Mo7Ti (P4/mmm, No. 123) by r²SCAN -> cell parameter a 4.451 angstrom, c 6.296 angstrom
Hf2NbC3 (I4/mmm), neutral Hf vacancy, 30-atom cell by r²SCAN -> average DOS within approximately ±0.4 eV of the Fermi level 0.221 states/eV per atom
Zr3RuZn2 (P-3m1) by r²SCAN -> formation enthalpy -0.4 eV per atom
Fe3Mn (P63/mmc, No. 194) by MEAM (force field) -> average volume per atom 12 A^3/atom
monoclinic ZrO2 (P21/c), (110) surface, 10.9 Å film by r2SCAN+D3(BJ)-ATM -> surface energy 1.6 J m-2; vs measured: ZrO2 (monoclinic, P21/c): mean surface energy 1.9 J/m² (surface enthalpy, derived from experimental data)
Mo3WS7Te (Pm, No. 6), Nb replacing Mo (NbMo) (site 2 of 3), site fraction 1/12 by r2SCAN+D3(BJ)-ATM (remark: doubtful: it includes the strain energy of another functional's geometry) -> substitution energy E_sub -0.6 eV
Ca2MgAsSb (Cmc21), (100) surface, 4.4 Å film by HSE -> calculated band-gap energy 1.0 eV
Ta5Se4 (I4/m, No. 87) by DFT-LDA (remark: doubtful: it includes the strain energy of another functional's geometry) -> formation enthalpy -0.6 eV per atom
Sn3O4 (P21/c, No. 14), Pb replacing Sn (PbSn) (3-fold site), site fraction 1/12 by HSE (remark: doubtful: it includes the strain energy of another functional's geometry) -> substitution energy E_sub 0.3 eV
TiSiGe (Fdd2, No. 43) by r²SCAN -> average DOS within approximately ±0.2 eV of the Fermi level 0.345 states/eV per atom
RhSrGe3 (I4mm, No. 107) by MGGAC -> average DOS within approximately ±0.2 eV of the Fermi level 0.337 states/eV per atom
CuNiCo4 (R3, No. 146), Al replacing Co (AlCo) (next to 6 Co, 3 Cu and 3 Ni), site fraction 1/16 by r²SCAN -> average DOS within approximately ±0.4 eV of the Fermi level 0.797 states/eV per atom, near-EF spin polarization -64.40 %, maximum local spin moment 1.942 μB